Simulation summary

Within r2SCAN meta-GGA, a N–N defect pair (N_O–N_O) in α-quartz germanium dioxide (space group #152) (charge +1, C1 symmetry) is found to have a N–N bond length at the defect of 1.366 Å and a total spin magnetic moment of 1 μB. Within PBEsol at r2SCAN's lattice, a N–N defect pair (N_O–N_O) in β-gallium oxide (space group #12) (charge +2, at a 3-fold site of O, Ci symmetry) is found to have a N–N bond length at the defect of 1.243 Å.